{"formula": "ε-gallium selenide", "xc": "r2SCAN+D3(BJ)", "calculated direct band gap [eV]": 1.293, "observed": "smallest direct gap = 2.13 eV (ε, single crystal, 4.2 K, magneto-optical absorption)"}
{"formula": "platinum (Pt)", "case": "neutral O_i, 27-atom host supercell, chemical potentials taken from the elemental phases", "xc": "LDA", "remark": "doubtful: it includes the strain energy of another functional's geometry", "ΔE_f [eV]": 1.14}
{"formula": "AlNi2Ti", "sg": "Fm-3m, no. 225", "case": "neutral Al_Ni, cell size N_atoms = 32", "xc": "WC", "density of states within about 0.4 eV of the Fermi energy [states/eV per atom]": 0.713}
{"formula": "ordered PtSe1.25Te0.75", "sg": "P3m1, no. 156", "case": "neutral Te_Pt (site 1 of 4), 36-atom host supercell, chemical potentials taken from the elemental phases", "xc": "PBE", "remark": "doubtful: it includes the strain energy of another functional's geometry", "ΔE_f [eV]": 1.86}